Computed values

| formula | symmetry | case | method | average nearest-neighbor outward relaxation at the defect site [angstrom] | maximum change in position of a host atom [angstrom] |
|---|---|---|---|---|---|
| ordered In0.5Ga0.5P0.5Sb0.5 | R3m, #160 | neutral In vacancy defect, 28-site supercell | PBE | -0.483 | 0.608 |
| zirconium silicon sulfide | P4/nmm, #129 | neutral S vacancy defect, 24-site supercell | r2SCAN | 0.020 | 0.058 |
| Ti2HfCN2 | P3m1, #156 | neutral Hf vacancy defect, 24-site supercell | r2SCAN | 0.082 | 0.110 |
| Hf2CuAl3 | Cm, #8 | neutral Al vacancy defect (next to 2 Al and 1 Cu), 36-site supercell | PBEsol | -0.174 | 0.202 |